| Crystal | Case | Theory | Remark | Result |
|---|---|---|---|---|
| OC(O)CC(O)CF₂O* → CF₂C(O)CC(O)O* + O* on Cu(111) | - | RPBE//rev-vdW-DF2 | not checked against measurements | reaction energy (each species adsorbed separately) 0.99 eV |
| SiCl₃N(CH₃)₂(a) → SiCl₂N(CH₃)₂(a) + Cl(a) on CoSi(100)-Co/Si | - | r2SCAN+rVV10//rev-vdW-DF2 | not checked against measurements; an adsorbed state has a lower form, perhaps behind a barrier; the slab's lower magnetic state isn't used | reaction energy (each species adsorbed separately) -1.44 eV |
| hydrogenated amorphous silicon carbonitride (SiCN:H) with 39% H (modelled as Si36N22C28H54) | reaction Si-H + H2S → Si-SH + H2 of one molecule with one Si-H bond, at one 1.5 Å bond picked for a low product, with the attacked Si bonded to 1 H, 1 N and 2 C, and the leaving H to 1 Si | r2SCAN on r2SCAN+rVV10 geometries | the same calculation in r2SCAN+rVV10 missed its lab check on reaction energies; the glass is a bond-switching model | reaction energy (from the free gas and the empty glass, with the by-product removed to the gas, negative if favourable) -0.59 eV |
| elementary step cyclo[CH₂CH₂CH₂CHCH]* → cyclo[CH₂CH₂CHCHCH]* + H* on the Ru(0001) surface | - | rev-vdW-DF2 | not checked against measurements | reaction energy (each species adsorbed separately) -0.39 eV |
| cyclo[CH(SiI)CHCHCHCH]* → cyclo[CH(Si)CHCHCHCH]* + I* on CsCl-type RuSi(110) with mixed Ru/Si termination | - | RPBE//rev-vdW-DF2 | not checked against measurements | reaction energy (each species adsorbed separately) 0.30 eV |
| the reaction Al(CH3)ClI* → Al(CH3)Cl* + I* on Al-terminated γ-TiAl(110) | - | rev-vdW-DF2 | this method puts whole depositions too far uphill | reaction energy (each species adsorbed separately) 0.02 eV |
| the reaction cyclo[CCHCH(O)CHCHCH]* → cyclo[CCCH(O)CHCHCH]* + H* on Rh(211) | - | optB88-vdW//rev-vdW-DF2 | not checked against measurements | reaction energy (each species adsorbed separately) -0.36 eV |
| the reaction AlH2F* → AlHF* + H* on Al/Co-terminated CoAl(110) | - | optB88-vdW//rev-vdW-DF2 | this method puts whole depositions too far uphill | reaction energy (each species adsorbed separately) -0.19 eV |
| hydroxylated α-Al₂O₃(0001) surface (15.3 bridging OH nm⁻²) | reaction O-H* + O-GaMe2* → (O)2GaMe* + CH4 (later ligand exchange; following O-H* + GaMe3 → O-GaMe2* + CH4; the grafted Ga is bonded to one O and one OH of the surface), surface cell area 1.37 nm² | ωB97M-V//r2SCAN+rVV10 | not checked against measurements | reaction energy (to the separated products) -0.36 eV; reaction energy (to the adsorbed products, before desorption) -0.54 eV; desorption energy of the gaseous product 0.19 eV |
| amorphous HfO2 with 6.7 OH per nm² | reaction O-H* + Mo(C6H6)2 → O-Mo(C6H6)(C6H6·H)*, 1.19 nm² cell | HSE06-D3(BJ)//r2SCAN+rVV10 | not checked against measurements; a structure isn't fully relaxed; one patch of a glass that a learned potential made | reaction energy (from the separated reactants to the adsorbed products) 0.01 eV |
| W (110), bare | reaction Ru(PhEt)(Et-chd) → Ru(PhEt)* + Et-chd* (Ru(PhEt)(Et-chd) = (1-ethyl-1,4-cyclohexadiene)(ethylbenzene)ruthenium), 1.13 nm² surface unit cell | rev-vdW-DF2//r2SCAN+rVV10 | not checked against measurements | reaction energy (from the separated reactants to the adsorbed products) -5.53 eV |
| H–Si(110) (every top-layer Si singly H-terminated) | reaction Si-H* + aniline → Si-NHPh* + H2, 1.25 nm² surface unit cell | r2SCAN+rVV10 | not checked against measurements | reaction energy (from the separated reactants to the adsorbed products) -0.45 eV; reaction energy (from the separated reactants to the separated products) -0.40 eV; desorption energy of the gaseous product 0.05 eV |